DFT results

With DFT-PBEsol, we obtain for molybdenum replacing zirconium (Mo_{Zr}) in Sc2ZrN3 [P-3m1] (substitution level 1/4) a substitution energy of 3.1 eV.
Calculations on a neutral Cs interstitial in Cs3Ag3P2 [R-3m] (32-atom cell, from the pure elements) with DFT-PBEsol (remark: doubtful) yield a formation energy of 2.2 eV.
With DFT-r2SCAN, we obtain for Cr3Al4 [I4/mmm] a magnetization M of 0.3 μ_B/atom.
Calculations on a neutral O interstitial in Hf3Cu2Zn9 [C2/m] (28-atom cell) with DFT-HSE06 yield a density of states N(E) averaged over approximately EF ± 0.4 eV of 0.281 states/eV per atom.
Calculations on the (110) face of NiAs-type IrSn (thickness t = 10.4 Å) with r2SCAN+rVV10 yield a workfunction of 4.5 eV.
Calculations on phosphorus replacing oxygen (P_{O}) (site 2 of 4) in SrBi2O4 [C2/m] (substitution level 1/16) with DFT-PBEsol (remark: doubtful: it includes the strain energy of another functional's geometry) yield a substitution energy of 4.5 eV.
With DFT-r2SCAN, we obtain for the (110) surface of RhAu4 [I4/m] (13.5 Å film) a density of states N(E) averaged over approximately EF ± 0.2 eV of 0.798 states/eV per atom.
Calculations on phosphorus replacing sulfur (P_{S}) in TiS (titanium(II) sulfide) [P-6m2] (substitution level 1/27) with DFT-r2SCAN yield a density of states N(E) averaged over approximately EF ± 0.4 eV of 0.330 states/eV per atom.